## monoclinic ScLaRu₂O₆ (C2/m)
DFT-PBEsol results
volume: 11.6 Å³ per atom

## orthorhombic RbNa₂P (Pmmn), using the CsNa₂P cell parameters
DFT-HSE06 results
calculated band gap: 0.64 eV

## orthorhombic Hf₂NbSn (Cmcm)
PET-OMat-S (machine-learned potential) results
volume: 20.8 Å³ per atom

## hexagonal ZrCuGa (P6₃/mmc)
DFT-PBEsol results
calculated band gap: 0.00 eV

## PtAg3 (Pm-3m), at 4 GPa
DFT-r2SCAN results
remark: doubtful: the k-mesh, or the interpolation on it, may be too coarse
density of states within about 0.2 eV of the Fermi level: 0.257 states/eV per atom
mean Fermi velocity: 9.350 10⁵ m/s

## MoPt2-type VPt₂
WC results
density of states within about 0.2 eV of the Fermi level: 0.683 states/eV per atom
mean Fermi velocity: 4.662 10⁵ m/s

## hexagonal MnWC₂ (P6₃/mmc)
SevenNet-0 (machine-learned potential) results
bulk modulus: 307 GPa

## monoclinic Na₂AuGaF₆ (C2/m), (100)-plane biaxial strain: +1%
DFT-r2SCAN results
remark: doubtful
hole mass (harmonic mean over directions): 5.172 m_e